Calculations on a neutral tungsten-site vacancy (V_W) in W3Ti3Sb2 in R32, #155 (supercell size: 32 atoms) with r²SCAN yield a density of states within about 0.4 eV of the Fermi level of 0.610 states/eV per atom.

Calculations on a neutral silicon-on-germanium antisite defect (Si_Ge) (site 4 of 6) in SnSi2Ge3 in P3m1, #156 (48-atom cell, μ_i = μ_i(pure element)) with r²SCAN yield a defect formation energy of 0.07 eV.

With GGA-PBEsol, we obtain for a neutral oxygen-site vacancy (V_O) in t-zirconium dioxide (supercell of 24 atoms, under oxygen-rich conditions) a defect formation energy of 6.01 eV.

With GGA-PBE, we obtain for the (010) face of Mo2Ti in Fmmm, #69 (6.9 Å thick film) a density of states within about 0.2 eV of the Fermi level of 1.402 states/eV per atom.

Calculations on Sb substituting for Hg in AgCuHgI4 in P222 (1 in 4) with GGA-PBE yield a lattice constant a of 6.358 Å, a lattice constant b of 6.615 Å, a lattice constant c of 6.419 Å, a mean distance from the doped site to its 4 nearest neighbours of 2.999 Å and a change in volume per atom of 3.220 %.

Calculations on a neutral cadmium-site vacancy (V_Cd) in CdMgSSe in P3m1, #156 (supercell size: 36 atoms) with r²SCAN yield a mean outward shift of the defect site's first shell of neighbours of -0.181 Å and a largest shift of a host atom of 0.260 Å.

With optB88-vdW, we obtain for Nb in Im-3m a density of states within about 0.4 eV of the Fermi level of 1.377 states/eV per atom.

With GGA-PBEsol, we obtain for the (100) face of PtCoFe in Imm2, #44 (6.6 Å thick film) a net moment of 1.68 μB/atom.

With PW91, we obtain for the (110) surface of NbP in I41md (8.2 Å film) (remark: doubtful: the gap is so narrow that the bands may be crossed or inverted) a calculated smallest direct gap of 0.209 eV.

Calculations on MoW3S7Te in Cm, #8 with r2SCAN+D3(BJ) yield a hole mass (harmonic mean over directions) of 0.778 m_e.

With GGA-PBE, we obtain for the (010) surface of Mo3Al in Immm (8.8 Å film) a density of states within about 0.2 eV of the Fermi level of 0.883 states/eV per atom.

Calculations on a neutral lutetium-on-aluminum antisite defect (Lu_Al) in Al2YLuO6 in Imm2, #44 (40-atom cell, μ_i = μ_i(pure element)) with GGA-PBE (remark: doubtful) yield a defect formation energy of 1.25 eV.

With GGA-PBEsol, we obtain for a sheet of ZrTiSe4 a work function of 5.33 eV.

Calculations on CuZnAl4 in I422 with PET-MAD-S 1.6 (machine-learned potential) yield a volume of 15.0 Å³/atom.

With RPBE, we obtain for the (010) surface of Ba3Cd2As4 in C2/m (7.0 Å film) a work function of 2.47 eV.

Calculations on the (0001) face of PtMn3 in P6_3/mmc, #194 (8.0 Å thick film) with GGA-PBEsol (remark: doubtful) yield a surface energy of 2.87 J/m2.